crystal & space group & system & theory & result \\
\hline
Pb6HgZnSe8 & P2/m & -2.4% biaxial strain in the (001) plane & PBE & lattice constant a 7.429 Å; b 4.322 Å; unit-cell edge length c 14.67 Å; mass density 7.795 g/cm^3; average nearest-neighbor distance ⟨d$_{NN}$⟩ 2.784 Å; shortest Hg–neighbor distance in the first coordination shell 2.563 Å \\
V$_{5}$GaC$_{2}$ & I4/mcm & - & PBE & largest local spin magnetic moment μ$_{spin}$ 0.000 μB \\
Sc$_{5}$AlN$_{6}$ & C2/m & uniaxial strain ∥ [100]: +1% & PBE & lattice constant a 16.47 Å; b 3.142 Å; unit-cell edge length c 5.455 Å; mass density 4.191 g/cm^3; average nearest-neighbor distance ⟨d$_{NN}$⟩ 2.202 Å; shortest N–neighbor distance in the first coordination shell 2.161 Å \\
MoVSe4 & Cmmm & - & vdW-DF & DOS near E$_{F}$ (about ±0.2 eV) 0.900 states/eV per atom; spin polarization ratio near the Fermi energy 9.98 %; largest local spin magnetic moment μ$_{spin}$ 0.850 μB \\